According to DFT-r2SCAN, hexagonal AlVN2 [P63/mmc] has a volume of 8.3 Å³/atom.
At the DFT-HSE06 level, orthorhombic K2CdO2 [Pbcn] shows a calculated band gap of 2.78 eV.
At the r2SCAN+rVV10 level, hexagonal Sr2CuGa2As3 [P-6m2] shows a density of 5.34 g/cm³, an energy above competing phases of 21 meV/atom and a cohesive energy of 3.74 eV/atom.
At the DFT-r2SCAN level, rhombohedral titanium(IV) nitride [R-3m] shows a magnetic moment of 0.00 μB/atom.
At the r2SCANh level, rhombohedral Zn16Sn15TeO48 [R3] shows a volume of 11.2 Å³/atom.
According to r2SCAN+rVV10, the (010) surface of YBi22MoAs8Te24 [Cm] (remark: perhaps lowered by a distortion) has a surface energy of 0.42 J/m2.
According to DFT-HSE06, orthorhombic ordered K0.5Na0.5SnOF3 [Pnma] has a calculated band gap of 4.91 eV.
According to r2SCAN+rVV10, the orthorhombic Tl2CuVSe4(0 1 3) surface [Fddd] has a surface energy of 0.26 J/m2.